Relaxed structures from a DFT study of interstitial H in amorphous In-Ga-Mg oxide (In:Ga:Mg = 1:1:1)

They can include metastable forms and reference structures, such as a clean host or a free molecule. Learned potentials proposed many of the starting structures, and made any amorphous part.

A periodic cell (Ga22HIn22Mg22O88, charge +1), relaxed in r2SCAN:
155
Lattice="12.5103 0 0 0 12.5103 0 0 0 12.5103" pbc="T T T"
O 7.065 7.078 0.166
O 12.474 4.73 0.256
In 1.48 10.448 0.283
O 2.589 12.292 0.31
O 10.218 2.756 0.45
O 2.331 2.926 0.39
Ga 12.055 2.964 0.364
O 10.032 8.575 0.473
Ga 9.061 10.178 0.469
Mg 6.844 2.15 0.64
O 7.284 4.223 0.686
O 5.758 0.346 0.808
Mg 9.348 1.002 1.056
In 3.088 7.913 1.052
O 0.16 7.894 1.172
O 5.035 8.637 1.172
In 5.796 10.771 1.222
O 9.871 11.648 1.175
O 5.101 2.893 1.342
O 9.867 5.998 1.381
O 7.546 9.778 1.421
O 0.295 11.411 1.719
Mg 0.237 5.974 1.815
O 0.239 2.008 1.922
In 9.184 4.107 1.866
Mg 6.881 7.973 1.939
O 2.351 6.293 1.978
Mg 1.5 0.285 2.122
O 8.144 2.111 2.137
O 2.249 9.491 2.17
Mg 1.938 3.072 2.303
In 5.993 4.7 2.269
In 4.646 1.078 2.378
Mg 10.32 7.737 2.403
Ga 11.158 11.267 2.432
O 4.709 11.383 2.924
Mg 0.447 8.713 3.02
O 2.772 1.442 3.061
O 6 6.666 3.148
O 11.108 9.612 3.241
O 8.506 7.883 3.276
O 10.618 3.44 3.385
O 10.79 0.29 3.502
Ga 11.669 1.949 3.468
O 4.28 4.438 3.472
O 7.734 4.535 3.498
O 11.902 6.902 3.482
Ga 3.235 10.323 3.483
O 1.41 4.43 3.602
Ga 2.832 5.612 3.595
O 7.614 12.421 3.734
Ga 7.528 1.788 3.808
O 5.69 2.016 4.014
Ga 7.92 6.284 4.061
O 2.01 11.577 4.148
Mg 6.063 11.567 4.461
O 3.893 9.141 4.682
Ga 4.779 3.379 4.897
Mg 8.058 8.981 4.928
O 0.164 1.987 5.023
In 5.17 7.438 5.005
O 0.908 9.092 4.954
In 9.26 12.378 4.996
Ga 11.324 6.408 5.138
O 3.194 6.531 5.108
In 2.847 0.74 5.185
O 8.646 2.121 5.205
O 9.477 5.868 5.15
Mg 11.256 9.499 5.24
In 9.894 3.816 5.316
O 6.472 9.957 5.422
O 7.181 7.15 5.544
O 3.162 2.725 5.576
In 1.138 3.781 5.59
O 4.59 12.159 5.628
O 9.325 10.364 5.748
Ga 1.226 10.838 5.743
O 11.86 4.821 5.964
In 2.369 8.159 6.211
O 11.98 11.053 6.217
O 11.06 7.836 6.273
O 5.412 4.067 6.434
Mg 4.616 10.069 6.373
O 1.534 0.128 6.714
O 7.317 0.167 6.698
O 10.245 0.533 6.727
Mg 12.196 0.961 6.654
Mg 8.691 6.757 6.872
O 2.621 10.213 6.888
O 4.62 8.049 7.023
Mg 7.473 10.577 7.096
Ga 5.533 0.236 7.156
O 2.203 4.377 7.292
O 9.643 3.569 7.361
Mg 3.77 3.22 7.476
In 8.646 1.704 7.561
In 10.432 11.133 7.642
O 8.029 8.527 7.687
O 1.254 7.428 7.874
O 5.557 10.962 7.889
O 4.377 1.36 7.974
Ga 6.395 4.216 8.012
O 7.327 5.795 8.14
O 12.075 2.382 8.188
O 10.033 6.107 8.162
Ga 11.142 4.058 8.35
In 11.624 7.427 8.319
In 6.183 7.645 8.325
Ga 1.64 5.657 8.382
O 6.998 2.579 8.518
In 2.237 11.652 8.473
O 8.603 11.114 8.655
O 10.913 9.367 8.948
O 12.466 5.275 8.952
O 4.765 4.088 9.069
O 11.601 12.015 9.251
Mg 5.409 1.932 9.546
O 1.341 9.978 9.465
O 1.495 0.704 9.648
Ga 12.159 1.25 9.631
O 9.551 1.419 9.558
Ga 8.896 5.657 9.55
In 8.767 9.149 9.612
Ga 5.626 10.881 9.74
O 6.497 9.217 9.805
O 2.561 6.184 9.904
Ga 12.162 10.407 9.943
O 3.722 11.354 9.999
O 6.205 0.105 10.139
Mg 1.706 8.088 10.131
O 10.467 4.366 10.176
Ga 4.209 5.475 10.166
O 5.473 6.82 10.224
In 8.325 12.413 10.371
O 7.838 4.516 10.539
O 8.985 7.251 10.514
H 3.318 10.618 10.494
O 12.283 7.403 10.7
Mg 12.066 5.396 10.934
In 9.157 2.933 10.981
O 4.186 1.867 11.164
O 8.716 10.539 11.239
O 12.451 1.915 11.38
In 2.022 1.356 11.505
In 5.819 8.421 11.647
Mg 6.601 5.383 11.748
O 5.331 10.526 11.716
Mg 4.698 12.487 11.655
O 2.517 8.844 11.811
O 12.15 10.145 11.753
O 4.627 4.912 11.89
O 8.165 1.318 11.965
Ga 11.753 8.379 12.201
Ga 4.042 3.277 12.397
Mg 8.995 6.956 12.443

A periodic cell (Ga22HIn22Mg22O88, charge +1), relaxed in HSE06:
155
Lattice="12.5103 0 0 0 12.5103 0 0 0 12.5103" pbc="T T T"
O 7.052 7.082 0.158
O 12.474 4.724 0.252
In 1.461 10.448 0.305
O 2.558 12.28 0.322
O 10.219 2.754 0.439
O 2.352 2.915 0.392
Ga 12.056 2.957 0.359
O 10.028 8.581 0.476
Ga 9.056 10.185 0.468
Mg 6.85 2.154 0.66
O 7.279 4.221 0.699
O 5.754 0.343 0.821
Mg 9.34 1.006 1.045
In 3.082 7.935 1.065
O 5.026 8.636 1.149
O 0.162 7.906 1.175
In 5.779 10.767 1.216
O 9.858 11.651 1.191
O 5.104 2.895 1.344
O 9.845 5.996 1.373
O 7.528 9.779 1.395
O 0.285 11.416 1.733
Mg 0.253 5.989 1.795
O 0.234 2.01 1.928
In 9.189 4.106 1.866
Mg 6.874 7.975 1.931
O 2.36 6.307 1.971
Mg 1.496 0.291 2.104
O 8.154 2.112 2.146
O 2.249 9.502 2.182
Mg 1.941 3.053 2.3
In 6.006 4.702 2.28
In 4.65 1.084 2.383
Mg 10.313 7.733 2.396
Ga 11.15 11.273 2.444
O 4.714 11.381 2.919
Mg 0.434 8.717 3.026
O 2.776 1.422 3.058
O 6 6.672 3.142
O 11.105 9.62 3.249
O 8.504 7.893 3.274
O 10.603 3.423 3.39
O 10.797 0.284 3.529
Ga 11.666 1.945 3.476
O 4.301 4.446 3.474
O 7.741 4.554 3.482
O 11.893 6.903 3.458
Ga 3.238 10.331 3.493
O 1.444 4.419 3.591
Ga 2.849 5.611 3.577
Ga 7.543 1.8 3.821
O 7.626 12.438 3.769
O 5.702 2.026 4.002
Ga 7.926 6.295 4.058
O 2.019 11.573 4.174
Mg 6.068 11.571 4.456
O 3.91 9.145 4.677
Ga 4.773 3.37 4.889
Mg 8.06 8.99 4.929
O 0.154 1.998 5.037
In 5.173 7.44 4.997
O 0.915 9.088 4.954
In 9.265 12.386 5.016
Ga 11.312 6.416 5.111
O 3.204 6.549 5.079
In 2.846 0.727 5.201
O 8.651 2.149 5.221
O 9.468 5.863 5.154
Mg 11.245 9.508 5.243
In 9.925 3.826 5.329
O 6.484 9.974 5.419
O 7.179 7.16 5.531
O 3.16 2.71 5.563
In 1.14 3.786 5.566
O 4.6 12.171 5.621
Ga 1.225 10.825 5.75
O 9.328 10.377 5.751
O 11.876 4.835 5.896
O 11.046 7.838 6.245
In 2.374 8.152 6.196
O 11.985 11.032 6.245
O 5.393 4.078 6.418
Mg 4.628 10.063 6.366
O 1.537 0.109 6.732
O 7.328 0.184 6.722
O 10.249 0.535 6.737
Mg 12.203 0.962 6.664
Mg 8.673 6.769 6.873
O 2.625 10.196 6.885
O 4.632 8.047 7.01
Ga 5.54 0.238 7.149
Mg 7.481 10.586 7.093
O 2.178 4.359 7.28
O 9.705 3.554 7.366
Mg 3.763 3.227 7.461
In 8.641 1.725 7.56
O 8.01 8.534 7.692
In 10.434 11.144 7.652
O 1.221 7.387 7.809
O 5.56 10.968 7.879
O 4.403 1.384 7.955
Ga 6.364 4.238 7.994
O 7.302 5.809 8.146
O 12.1 2.335 8.235
O 10.003 6.152 8.178
In 11.614 7.425 8.273
In 6.173 7.662 8.327
Ga 11.16 3.981 8.419
Ga 1.616 5.643 8.368
O 6.997 2.62 8.506
In 2.227 11.595 8.481
O 8.614 11.105 8.657
O 12.447 5.256 8.949
O 10.909 9.353 8.939
O 4.743 4.114 9.051
O 11.599 12 9.279
O 1.319 9.932 9.444
Mg 5.417 1.945 9.527
O 9.479 1.427 9.553
Ga 8.881 5.683 9.553
In 8.767 9.151 9.606
O 1.535 0.643 9.683
Ga 12.232 1.201 9.659
Ga 5.626 10.879 9.726
O 6.5 9.226 9.81
O 2.539 6.186 9.882
Ga 12.152 10.377 9.943
O 3.729 11.32 9.984
O 6.21 0.102 10.126
O 10.468 4.344 10.192
Ga 4.194 5.493 10.157
O 5.426 6.862 10.211
Mg 1.684 8.071 10.178
In 8.319 12.409 10.371
O 8.964 7.27 10.524
H 3.348 10.605 10.516
O 7.854 4.539 10.558
O 12.275 7.393 10.72
Mg 12.053 5.399 10.935
In 9.134 2.933 10.981
O 4.202 1.865 11.162
O 8.735 10.549 11.234
O 12.492 1.896 11.393
In 2.056 1.34 11.523
In 5.825 8.428 11.642
Mg 4.761 12.502 11.638
O 5.336 10.533 11.714
Mg 6.601 5.374 11.764
O 2.492 8.852 11.837
O 12.158 10.133 11.75
O 4.632 4.903 11.863
O 8.154 1.321 11.967
Ga 11.747 8.377 12.21
Ga 4.057 3.276 12.395
Mg 8.98 6.966 12.446

A periodic cell (Ga22In22Mg22O88), relaxed in r2SCAN:
154
Lattice="12.5103 0 0 0 12.5103 0 0 0 12.5103" pbc="T T T"
O 7.066 7.117 0.129
In 1.551 10.47 0.206
Ga 12.056 2.969 0.349
O 12.48 4.735 0.254
O 2.588 12.337 0.285
O 10.216 2.772 0.435
O 2.32 2.918 0.35
O 10.032 8.59 0.438
Ga 9.071 10.194 0.456
Mg 6.826 2.151 0.597
O 5.723 0.375 0.75
O 7.279 4.241 0.654
Mg 9.348 1.014 1.024
In 3.13 7.912 1.078
O 9.894 11.666 1.148
O 0.081 7.869 1.199
O 5.056 8.653 1.17
In 5.818 10.809 1.186
O 5.087 2.917 1.309
O 9.866 6.001 1.345
O 7.567 9.815 1.436
O 0.326 11.404 1.675
In 9.185 4.113 1.84
Mg 0.242 5.967 1.82
O 0.239 2.013 1.907
Mg 6.895 7.996 1.908
O 2.348 6.297 1.977
Mg 1.502 0.31 2.055
O 8.133 2.12 2.099
O 2.254 9.502 2.147
In 5.997 4.71 2.24
In 4.631 1.092 2.336
Mg 1.941 3.076 2.268
Mg 10.37 7.74 2.354
Ga 11.191 11.277 2.398
O 4.71 11.399 2.885
O 2.764 1.446 3.041
Mg 0.463 8.734 2.998
O 6.018 6.677 3.115
O 8.54 7.883 3.231
O 11.125 9.628 3.218
O 10.629 3.438 3.366
O 10.809 0.288 3.488
Ga 11.682 1.946 3.462
O 4.296 4.448 3.455
O 7.743 4.545 3.466
O 11.916 6.898 3.488
Ga 3.237 10.342 3.46
O 1.415 4.424 3.581
Ga 2.839 5.605 3.586
O 7.63 12.426 3.701
Ga 7.536 1.791 3.775
O 5.699 2.023 3.972
Ga 7.948 6.294 4.026
O 2.021 11.578 4.156
Mg 6.072 11.564 4.405
O 3.908 9.144 4.639
Ga 4.801 3.379 4.871
Mg 8.088 8.997 4.869
O 0.912 9.102 4.94
O 0.176 1.978 5.022
In 5.197 7.452 4.973
In 9.266 12.39 4.984
O 9.487 5.863 5.131
Ga 11.329 6.416 5.137
O 3.216 6.534 5.086
In 2.855 0.742 5.187
O 8.661 2.125 5.169
Mg 11.285 9.509 5.216
In 9.91 3.815 5.299
O 6.492 9.956 5.362
O 3.175 2.739 5.541
O 7.213 7.17 5.502
In 1.145 3.776 5.572
O 4.612 12.165 5.575
O 9.342 10.368 5.714
Ga 1.257 10.844 5.77
O 11.871 4.822 5.951
In 2.381 8.158 6.182
O 11.999 11.059 6.213
O 11.034 7.851 6.255
Mg 4.627 10.075 6.331
O 5.452 4.088 6.393
O 1.579 0.102 6.739
O 7.357 0.18 6.655
O 10.267 0.537 6.712
Mg 12.236 0.94 6.666
Mg 8.709 6.783 6.846
O 2.65 10.184 6.878
O 4.644 8.048 6.983
Ga 5.562 0.236 7.102
Mg 7.48 10.573 7.065
O 9.648 3.574 7.342
O 2.209 4.372 7.271
Mg 3.805 3.257 7.436
In 8.672 1.703 7.553
In 10.435 11.117 7.616
O 8.031 8.538 7.666
O 1.229 7.394 7.795
O 5.593 10.968 7.811
O 4.466 1.438 7.871
Ga 6.417 4.223 7.992
O 7.339 5.812 8.113
O 10.047 6.109 8.139
O 12.063 2.377 8.18
Ga 11.148 4.056 8.341
In 11.628 7.44 8.307
In 6.187 7.668 8.312
Ga 1.636 5.655 8.354
O 7.047 2.604 8.532
O 8.611 11.123 8.619
In 2.312 11.595 8.552
O 10.886 9.351 8.937
O 4.779 4.129 9.024
O 12.477 5.259 8.954
O 11.51 11.988 9.275
O 1.285 9.911 9.391
Mg 5.432 1.883 9.512
Ga 8.894 5.675 9.522
O 1.379 0.65 9.631
Ga 12.05 1.235 9.632
O 9.615 1.433 9.564
In 8.738 9.173 9.597
Ga 5.499 10.931 9.68
O 6.453 9.267 9.758
O 2.573 6.21 9.855
Ga 12.147 10.398 9.922
O 3.78 11.568 9.946
O 6.263 0.113 10.085
Ga 4.216 5.496 10.133
Mg 1.72 8.099 10.14
O 10.461 4.381 10.162
O 5.486 6.834 10.209
In 8.332 12.415 10.339
O 7.838 4.545 10.525
O 8.973 7.269 10.482
O 12.283 7.397 10.692
Mg 12.064 5.397 10.928
In 9.146 2.954 10.965
O 4.173 1.896 11.109
O 8.727 10.551 11.225
In 2.011 1.365 11.416
O 12.427 1.936 11.362
In 5.803 8.468 11.609
Mg 4.587 12.446 11.591
Mg 6.592 5.417 11.722
O 12.186 10.144 11.737
O 5.337 10.538 11.716
O 2.477 8.765 11.847
O 8.172 1.333 11.937
O 4.615 4.929 11.861
Ga 11.77 8.388 12.189
Ga 4.031 3.284 12.353
Mg 8.994 6.974 12.411

A periodic cell (Ga22HIn22Mg22O88, net moment 1 μB), relaxed in r2SCAN:
155
Lattice="12.5103 0 0 0 12.5103 0 0 0 12.5103" pbc="T T T"
O 7.007 7.239 0.15
O 2.681 12.218 0.121
O 12.45 4.818 0.225
Ga 11.992 3.056 0.326
O 10.153 2.825 0.396
O 2.313 2.952 0.38
O 10.296 8.608 0.422
Ga 9.184 10.137 0.379
Mg 6.829 2.172 0.623
O 7.262 4.267 0.646
O 5.778 0.351 0.832
Mg 9.322 1.046 1.042
O 0.53 7.979 1.147
In 2.85 8.078 1.067
O 4.949 8.675 1.226
O 9.729 11.654 1.24
O 5.093 2.908 1.339
O 9.783 6.041 1.322
In 5.691 10.753 1.258
O 0.053 2.082 1.838
In 9.165 4.156 1.849
Mg 0.375 6.011 1.82
O 2.465 6.286 1.924
Mg 6.744 7.995 1.988
O 0.166 11.205 2.023
Mg 1.84 12.023 2.012
O 8.12 2.147 2.123
O 2.395 9.818 2.094
In 5.983 4.724 2.235
Mg 1.808 2.837 2.263
In 4.667 1.114 2.397
Mg 10.32 7.71 2.407
Ga 11.003 11.322 2.547
H 7.848 10.463 2.562
O 7.017 9.995 2.743
Mg 0.465 9.328 2.758
O 2.696 1.207 2.904
O 4.633 11.459 2.934
O 5.958 6.646 3.17
O 8.484 7.832 3.172
O 10.919 9.587 3.256
Ga 11.608 1.946 3.419
O 10.547 3.447 3.39
O 11.839 6.803 3.362
O 10.618 0.361 3.544
O 1.452 4.346 3.491
O 4.328 4.451 3.488
O 7.707 4.535 3.485
Ga 2.849 5.562 3.524
Ga 3.342 10.255 3.575
Ga 7.544 1.847 3.813
O 7.589 12.486 3.778
O 5.701 2.045 4.011
Ga 7.93 6.281 4.036
O 2.075 11.481 4.208
Mg 6.084 11.427 4.345
O 3.941 9.024 4.717
Mg 7.951 9.055 4.728
O 0.898 9.134 4.849
Ga 4.793 3.384 4.888
O 0.121 1.972 4.977
Ga 11.331 6.401 5.043
In 2.87 0.695 5.082
O 3.119 6.443 5.103
In 5.14 7.263 5.07
In 9.167 12.407 5.095
O 9.466 5.886 5.15
Mg 11.25 9.486 5.202
O 8.594 2.189 5.268
In 9.912 3.839 5.334
O 3.17 2.676 5.494
In 1.13 3.753 5.482
O 7.192 7.197 5.492
O 6.455 9.966 5.526
O 4.632 12.141 5.572
O 9.291 10.35 5.744
Ga 1.23 10.824 5.773
O 11.889 4.831 5.887
In 2.315 8.141 6.11
O 11.154 7.818 6.21
O 11.978 11.05 6.212
O 5.368 4.084 6.437
Mg 4.644 9.985 6.402
Mg 12.209 0.944 6.627
O 1.572 0.147 6.688
O 7.367 0.16 6.751
O 10.254 0.541 6.761
Mg 8.647 6.804 6.842
O 2.633 10.186 6.878
O 4.605 7.961 7.049
Ga 5.56 0.192 7.094
Mg 7.479 10.52 7.113
O 2.146 4.255 7.241
Mg 3.747 3.155 7.43
O 9.689 3.587 7.388
In 8.659 1.736 7.577
In 10.426 11.111 7.635
O 7.991 8.52 7.749
O 1.294 7.39 7.84
O 4.331 1.264 7.946
O 5.525 10.958 7.896
Ga 6.375 4.215 8.009
O 7.298 5.793 8.095
O 9.981 6.199 8.142
O 12.11 2.335 8.208
In 11.636 7.408 8.242
Ga 1.619 5.573 8.291
Ga 11.173 3.976 8.41
In 6.162 7.647 8.377
In 2.514 11.819 8.386
O 6.968 2.565 8.485
O 8.605 11.089 8.651
O 12.433 5.293 8.906
O 10.978 9.342 8.922
O 4.742 4.008 9.038
O 11.561 11.975 9.267
Mg 5.385 1.904 9.517
Ga 8.895 5.679 9.525
O 1.486 9.982 9.454
O 9.561 1.453 9.565
In 8.749 9.136 9.629
O 1.456 0.571 9.729
Ga 12.146 1.195 9.651
O 2.559 6.036 9.806
Ga 5.535 10.898 9.752
Mg 1.819 7.934 9.934
O 6.401 9.227 9.877
Ga 12.236 10.384 9.883
O 3.739 11.476 10.025
O 6.231 0.101 10.141
Ga 4.212 5.395 10.14
O 10.458 4.398 10.168
O 5.47 6.747 10.206
In 8.334 12.427 10.344
O 7.803 4.543 10.488
O 8.977 7.254 10.523
O 12.444 7.457 10.705
Mg 12.053 5.484 10.921
In 9.113 2.975 10.975
O 4.184 1.912 11.152
O 8.939 10.582 11.167
O 12.435 1.995 11.339
In 2.331 10.554 11.39
In 1.994 1.402 11.524
O 3.025 8.544 11.514
Mg 4.731 0.042 11.65
In 5.465 8.393 11.635
Mg 6.612 5.48 11.725
O 0.088 10.222 11.684
O 5.258 10.568 11.783
O 8.145 1.333 11.944
O 4.642 4.912 11.874
Ga 12.067 8.521 12.213
Ga 4.029 3.303 12.406
Mg 8.979 7.101 12.45

A periodic cell (Ga22HIn22Mg22O88, net moment 1 μB), relaxed in HSE06:
155
Lattice="12.5103 0 0 0 12.5103 0 0 0 12.5103" pbc="T T T"
O 6.997 7.246 0.145
O 2.679 12.194 0.111
O 12.445 4.817 0.213
Ga 11.99 3.054 0.321
O 10.148 2.836 0.379
O 2.329 2.934 0.388
O 10.302 8.619 0.416
Ga 9.207 10.162 0.378
Mg 6.827 2.171 0.639
O 7.25 4.267 0.664
O 5.761 0.345 0.843
Mg 9.317 1.061 1.019
O 0.536 7.993 1.149
In 2.84 8.084 1.069
O 4.932 8.666 1.204
O 9.779 11.685 1.211
O 5.092 2.909 1.347
O 9.755 6.049 1.321
In 5.643 10.749 1.26
O 0.039 2.103 1.849
In 9.165 4.161 1.843
Mg 0.374 6.031 1.798
O 2.457 6.3 1.931
Mg 6.732 7.998 1.983
O 0.186 11.215 2.032
Mg 1.864 12.006 2.011
O 8.126 2.143 2.127
O 2.406 9.81 2.116
Mg 1.807 2.82 2.267
In 5.996 4.719 2.255
In 4.668 1.119 2.402
Mg 10.313 7.722 2.398
H 7.831 10.399 2.513
Ga 11.022 11.339 2.542
O 6.98 9.987 2.709
Mg 0.469 9.34 2.76
O 2.703 1.193 2.907
O 4.623 11.461 2.94
O 5.966 6.649 3.168
O 8.486 7.854 3.184
O 11.822 6.799 3.336
O 10.932 9.606 3.254
Ga 11.598 1.948 3.428
O 10.524 3.437 3.392
O 1.487 4.326 3.501
O 4.347 4.464 3.5
O 7.722 4.556 3.474
Ga 2.859 5.561 3.518
O 10.635 0.35 3.57
Ga 3.338 10.26 3.598
Ga 7.557 1.838 3.817
O 7.603 12.483 3.803
O 5.713 2.053 3.997
Ga 7.935 6.297 4.032
O 2.079 11.484 4.229
Mg 6.092 11.423 4.337
O 3.958 9.034 4.727
Mg 7.962 9.051 4.756
Ga 4.788 3.372 4.886
O 0.917 9.132 4.854
O 0.105 1.984 4.99
Ga 11.321 6.402 5.017
In 2.876 0.683 5.099
O 3.133 6.469 5.082
In 5.145 7.276 5.061
In 9.177 12.403 5.106
O 9.459 5.887 5.157
Mg 11.249 9.493 5.199
O 8.598 2.201 5.271
In 9.916 3.848 5.334
O 3.17 2.66 5.489
In 1.125 3.752 5.474
O 7.186 7.197 5.489
O 6.471 9.978 5.525
O 4.643 12.15 5.566
O 11.892 4.837 5.838
O 9.301 10.356 5.751
Ga 1.229 10.816 5.78
In 2.326 8.14 6.11
O 11.167 7.816 6.183
O 11.983 11.031 6.233
O 5.358 4.077 6.431
Mg 4.659 9.982 6.403
Mg 12.207 0.947 6.633
O 1.574 0.136 6.701
O 7.374 0.173 6.768
O 10.253 0.538 6.766
Mg 8.619 6.796 6.851
O 2.638 10.179 6.88
O 4.62 7.96 7.042
Ga 5.566 0.194 7.09
Mg 7.484 10.531 7.118
O 2.133 4.253 7.227
Mg 3.743 3.158 7.423
O 9.726 3.573 7.38
In 8.652 1.749 7.573
In 10.43 11.12 7.642
O 1.282 7.378 7.822
O 7.974 8.52 7.758
O 4.354 1.282 7.933
O 5.532 10.964 7.89
Ga 6.351 4.223 8.002
O 7.276 5.797 8.107
O 12.122 2.308 8.24
O 9.959 6.231 8.151
In 11.627 7.407 8.199
Ga 1.605 5.566 8.285
Ga 11.179 3.935 8.442
In 6.153 7.652 8.385
In 2.496 11.779 8.392
O 6.971 2.591 8.487
O 8.618 11.08 8.654
O 12.417 5.287 8.892
O 10.983 9.333 8.911
O 4.725 4.022 9.029
O 11.572 11.97 9.278
O 1.48 9.974 9.449
Mg 5.387 1.905 9.507
Ga 8.893 5.699 9.537
O 9.498 1.456 9.559
In 8.746 9.14 9.625
Ga 12.205 1.166 9.669
Ga 5.531 10.895 9.743
O 1.49 0.547 9.752
O 2.546 6.031 9.795
O 6.389 9.228 9.875
Ga 12.23 10.366 9.878
Mg 1.8 7.919 9.951
O 3.738 11.451 10.012
O 6.228 0.094 10.137
Ga 4.201 5.402 10.139
O 10.455 4.388 10.168
O 5.439 6.767 10.205
In 8.319 12.424 10.345
O 7.82 4.567 10.514
O 8.971 7.274 10.529
O 12.443 7.449 10.719
Mg 12.043 5.488 10.913
In 9.093 2.976 10.966
O 4.189 1.906 11.154
O 8.916 10.585 11.167
O 12.462 1.975 11.353
In 2.326 10.548 11.375
In 2.015 1.388 11.544
O 2.998 8.551 11.525
Mg 4.748 0.038 11.643
In 5.473 8.399 11.633
Mg 6.608 5.477 11.743
O 0.094 10.209 11.67
O 5.265 10.566 11.785
O 8.13 1.342 11.941
O 4.641 4.899 11.859
Ga 12.07 8.52 12.216
Ga 4.039 3.295 12.408
Mg 8.967 7.119 12.453

A periodic cell (Ga22HIn22Mg22O88, charge -1), relaxed in r2SCAN:
155
Lattice="12.5103 0 0 0 12.5103 0 0 0 12.5103" pbc="T T T"
O 2.667 12.223 0.148
O 12.473 4.815 0.209
O 7.001 7.202 0.183
Ga 12.007 3.058 0.328
Ga 9.223 10.198 0.345
O 10.168 2.836 0.4
O 2.33 2.952 0.397
O 10.271 8.638 0.437
Mg 6.853 2.152 0.649
O 7.275 4.253 0.672
H 7.743 9.747 0.675
O 5.841 0.341 0.877
Mg 9.35 1.058 1.062
O 0.476 7.979 1.149
In 2.816 8.047 1.057
O 4.872 8.573 1.186
O 9.783 11.682 1.217
O 5.111 2.894 1.348
O 9.873 6.024 1.28
In 5.845 10.717 1.343
Mg 0.328 6.017 1.814
O 0.059 2.099 1.852
In 9.182 4.169 1.854
O 2.398 6.271 1.942
Mg 6.671 8.007 2.031
O 8.142 2.145 2.15
O 2.358 9.774 2.112
O 0.174 11.233 2.072
Mg 1.86 12.032 2.05
Mg 1.82 2.853 2.287
In 5.991 4.698 2.272
In 4.683 1.098 2.417
Mg 10.341 7.715 2.401
Ga 10.997 11.334 2.562
Mg 0.456 9.336 2.776
O 2.703 1.228 2.929
O 6.742 9.817 2.936
O 4.555 11.487 2.883
O 8.504 7.787 3.108
O 5.951 6.606 3.203
O 10.922 9.591 3.261
Ga 11.604 1.949 3.429
O 10.562 3.464 3.402
O 11.838 6.801 3.387
O 10.585 0.38 3.543
O 1.445 4.335 3.541
O 4.286 4.435 3.477
O 7.742 4.544 3.495
Ga 2.826 5.572 3.543
Ga 3.341 10.243 3.555
Ga 7.52 1.841 3.827
O 7.512 12.492 3.821
O 5.689 2.096 4.011
Ga 7.935 6.3 4.04
O 2.08 11.474 4.22
Mg 6.066 11.27 4.261
Mg 7.874 9.16 4.506
O 3.93 9.054 4.746
Ga 4.761 3.406 4.903
O 0.89 9.133 4.878
O 0.111 1.962 4.987
In 2.896 0.679 5.09
Ga 11.33 6.403 5.067
O 3.142 6.465 5.106
In 5.167 7.334 5.073
In 9.12 12.409 5.099
O 9.469 5.897 5.167
Mg 11.226 9.5 5.212
O 8.574 2.203 5.277
In 9.887 3.849 5.332
O 3.16 2.664 5.529
In 1.117 3.734 5.519
O 7.21 7.238 5.48
O 6.451 9.945 5.606
O 4.654 12.115 5.561
O 9.291 10.363 5.736
Ga 1.236 10.826 5.786
O 11.882 4.831 5.923
In 2.326 8.147 6.123
O 11.153 7.828 6.227
O 11.979 11.079 6.201
Mg 4.645 10.003 6.434
O 5.361 4.07 6.459
Mg 12.207 0.915 6.621
O 1.589 0.15 6.701
O 7.386 0.171 6.788
O 10.244 0.556 6.75
Mg 8.654 6.863 6.833
O 2.633 10.191 6.906
Ga 5.578 0.17 7.079
O 4.604 7.97 7.075
Mg 7.508 10.483 7.117
O 2.154 4.262 7.262
O 9.674 3.605 7.39
Mg 3.749 3.14 7.455
In 8.655 1.752 7.584
In 10.424 11.132 7.627
O 8.003 8.523 7.805
O 1.299 7.402 7.859
O 5.518 10.965 7.94
O 4.352 1.244 7.956
Ga 6.367 4.226 8.03
O 7.291 5.807 8.105
O 12.116 2.361 8.191
O 9.972 6.223 8.151
Ga 1.621 5.582 8.307
In 11.636 7.423 8.257
Ga 11.167 4 8.395
In 6.166 7.671 8.403
In 2.542 11.825 8.409
O 6.972 2.583 8.52
O 8.608 11.097 8.647
O 12.429 5.31 8.911
O 10.996 9.369 8.909
O 4.732 4.011 9.058
O 11.605 12.014 9.228
Mg 5.402 1.87 9.538
Ga 8.883 5.709 9.535
O 1.481 10.019 9.474
Ga 12.187 1.229 9.637
O 9.569 1.477 9.562
O 1.501 0.632 9.712
In 8.783 9.161 9.658
O 2.549 6.043 9.829
Ga 5.55 10.903 9.797
Mg 1.801 7.953 9.937
O 6.432 9.243 9.934
Ga 12.226 10.419 9.893
O 3.754 11.474 10.075
O 6.264 0.091 10.191
O 10.455 4.409 10.162
Ga 4.207 5.405 10.155
O 5.454 6.765 10.216
In 8.377 12.434 10.345
O 7.808 4.567 10.509
O 8.99 7.274 10.553
O 12.414 7.475 10.702
Mg 12.031 5.499 10.926
In 9.116 2.99 10.981
O 9.192 10.65 11.109
O 4.212 1.889 11.183
O 12.452 1.993 11.344
In 2.328 10.554 11.424
In 2.014 1.401 11.542
O 2.966 8.547 11.509
Mg 4.762 0.015 11.727
In 5.47 8.389 11.673
O 0.068 10.239 11.694
Mg 6.612 5.471 11.763
O 4.645 4.906 11.883
O 5.278 10.568 11.869
O 8.175 1.337 11.955
Ga 12.031 8.541 12.214
Ga 4.048 3.293 12.42
Mg 8.962 7.113 12.49
